compound; symmetry; case; functional; remark; γ_surf [J/m²]
ScCu2InO4 (010) surface; C2/m; 4.9 Å film; MACE-MPA-0+D3(BJ) (machine-learned potential); -; 1.30
wurtzite beryllium telluride (11-20) surface; -; 8.0 Å film; PBEsol; doubtful: it includes the strain energy of another functional's geometry; 0.47
SrAlSi (11-20) surface; P-6m2; 6.4 Å film; r2SCAN+D4; doubtful: it includes the strain energy of another functional's geometry; 1.05
α-NaHg (001) surface; -; 5.4 Å film; SevenNet-0 (machine-learned potential); doubtful; 0.20